Simulation summary

A surface Ti atom (bonded to 5 N, and to Cl of the adsorbate; 0.1 Å above the adsorbate-free surface's top heavy atom) beside reacted ClF3 (split into Cl (on Ti) and 3 × F (on Ti)) on clean (100) surface of TiN (at a coverage of 0.86/nm²) was studied in RPBE ΔSCF on r2SCAN+rVV10 geometries (remark: its lab check passed, but had no case like this; other products may be lower), where its Ti 2p3/2 binding energy shift relative to the substrate peak equals 0.58 eV. Within PBEsol ΔSCF on r2SCAN+rVV10 geometries, a surface Ti atom (bonded to H and 8 Si, and to C of the adsorbate; level with the adsorbate-free surface's top heavy atom) beside reacted Ta(NMe2)5 (split into C8H24N4Ta (on Si and Ti) and C2H6N (on Ti)) on clean C54-TiSi2(001) (at a coverage of 0.64/nm²) (remark: its lab check passed, but had no case like this; the thin slab distorts; the surface is metastable, as it has a lower form; other products may be lower) is found to have a Ti 2p3/2 binding energy shift relative to the substrate peak of 0.38 eV.